First-principles data

* Al₅Ga₃N₇P [P3m1], Al_Ga[0] (site 1 of 3), 48-atom supercell: r²SCAN mean radial shift ⟨Δr⟩ of the defect's first neighbours (negative if inward) -0.051 Å, maximum change in position of a host atom 0.058 Å
* Hf5Al2N3 [R-3m], neutral Al vacancy, 40-atom cell: r²SCAN mean radial shift ⟨Δr⟩ of the defect's first neighbours (negative if inward) -0.013 Å, maximum change in position of a host atom 0.051 Å
* CsH [P-6m2], neutral Cs vacancy, 36-atom cell: r²SCAN mean radial shift ⟨Δr⟩ of the defect's first neighbours (negative if inward) 0.238 Å, maximum change in position of a host atom 0.409 Å
* In5Ga2P5As2 [Imm2], neutral In vacancy (site 4 of 5), 28-atom cell: r²SCAN mean radial shift ⟨Δr⟩ of the defect's first neighbours (negative if inward) -0.124 Å, maximum change in position of a host atom 0.163 Å
* NiRh₃ [Pmmm], Rh_Ni[0], 32-atom supercell: r²SCAN mean radial shift ⟨Δr⟩ of the defect's first neighbours (negative if inward) 0.019 Å, maximum change in position of a host atom 0.028 Å
* NbSe₂Te₂Zr [P2/m], v_Te[0], 24-atom supercell: r2SCAN+D3(BJ) mean radial shift ⟨Δr⟩ of the defect's first neighbours (negative if inward) 0.332 Å, maximum change in position of a host atom 0.492 Å
* Al₂Mo₂Ti [P4/mbm], v_Ti[0], 30-atom supercell: r²SCAN mean radial shift ⟨Δr⟩ of the defect's first neighbours (negative if inward) -0.241 Å, maximum change in position of a host atom 0.248 Å
* Sn4PtS2Se8 [P3m1], neutral Sn-on-S antisite (next to 3 Pt), 45-atom cell: r2SCAN+rVV10 mean radial shift ⟨Δr⟩ of the defect's first neighbours (negative if inward) 0.012 Å, maximum change in position of a host atom 0.180 Å
* Cd₂HgS₃ [P3m1], Hg_Cd[0] (site 2 of 2), 24-atom supercell: r²SCAN mean radial shift ⟨Δr⟩ of the defect's first neighbours (negative if inward) 0.020 Å, maximum change in position of a host atom 0.024 Å
* Ga7P4As3 [Cm], neutral As-on-Ga antisite (site 7 of 7), 42-atom cell: r²SCAN mean radial shift ⟨Δr⟩ of the defect's first neighbours (negative if inward) 0.147 Å, maximum change in position of a host atom 0.277 Å
* Br₆InSnY [P312], v_Br[0], 27-atom supercell: HSE mean radial shift ⟨Δr⟩ of the defect's first neighbours (negative if inward) -0.161 Å, maximum change in position of a host atom 0.658 Å
* MgLa2Si2 [P4/mbm], neutral Mg vacancy, 30-atom cell: r²SCAN mean radial shift ⟨Δr⟩ of the defect's first neighbours (negative if inward) 0.105 Å, maximum change in position of a host atom 0.110 Å
* Ga₄IrPd₃Y₂ [P4̄m2], v_Ga[0] (site 3 of 3), 30-atom supercell: r²SCAN mean radial shift ⟨Δr⟩ of the defect's first neighbours (negative if inward) -0.435 Å, maximum change in position of a host atom 1.246 Å
* Ca₂MgP₃Pt₇ [I4̄m2], v_Ca[0], 26-atom supercell: r²SCAN mean radial shift ⟨Δr⟩ of the defect's first neighbours (negative if inward) -0.014 Å, maximum change in position of a host atom 0.169 Å
* CaPd2Sn [P63/mmc], neutral Pd vacancy, 32-atom cell: r²SCAN mean radial shift ⟨Δr⟩ of the defect's first neighbours (negative if inward) -0.001 Å, maximum change in position of a host atom 0.210 Å
* Mg3Ir2RhSn3 [P-62m], neutral Sn vacancy, 27-atom cell: r²SCAN mean radial shift ⟨Δr⟩ of the defect's first neighbours (negative if inward) -0.044 Å, maximum change in position of a host atom 0.250 Å
* N₃NbTiW [P6̄], v_Ti[0], 36-atom supercell: r²SCAN mean radial shift ⟨Δr⟩ of the defect's first neighbours (negative if inward) 0.099 Å, maximum change in position of a host atom 0.170 Å
* hafnium indium carbide MAX phase, v_C[0], 32-atom supercell: r²SCAN mean radial shift ⟨Δr⟩ of the defect's first neighbours (negative if inward) 0.072 Å, maximum change in position of a host atom 0.073 Å
* Ag₆Ga₅Zn [C2/m], Ga_Ag[0] (site 2 of 2), 36-atom supercell: r²SCAN mean radial shift ⟨Δr⟩ of the defect's first neighbours (negative if inward) 0.016 Å, maximum change in position of a host atom 0.139 Å
* AlGa₃N₃P [P3m1], Al_Ga[0] (site 2 of 6), 48-atom supercell: r²SCAN mean radial shift ⟨Δr⟩ of the defect's first neighbours (negative if inward) -0.030 Å, maximum change in position of a host atom 0.034 Å
* MgCdSSe [Cm], neutral Mg vacancy (next to 1 S and 3 Se), 36-atom cell: r²SCAN mean radial shift ⟨Δr⟩ of the defect's first neighbours (negative if inward) -0.089 Å, maximum change in position of a host atom 0.276 Å
* ordered Cd₀.₅Zn₀.₅Sn₃O₄ [Pm], v_Sn[0] (site 6 of 6), 32-atom supercell: r2SCAN+D3(BJ) mean radial shift ⟨Δr⟩ of the defect's first neighbours (negative if inward) 0.218 Å, maximum change in position of a host atom 0.961 Å
* Al₅As₆In₂Sb [Cm], As_Al[0] (site 2 of 5), 42-atom supercell: r²SCAN mean radial shift ⟨Δr⟩ of the defect's first neighbours (negative if inward) 0.140 Å, maximum change in position of a host atom 0.191 Å
* Mo5S6Se4 [Cm], neutral S-on-Mo antisite (next to 5 S and 1 Se), 30-atom cell: r2SCAN+D3(BJ) mean radial shift ⟨Δr⟩ of the defect's first neighbours (negative if inward) 0.062 Å, maximum change in position of a host atom 0.105 Å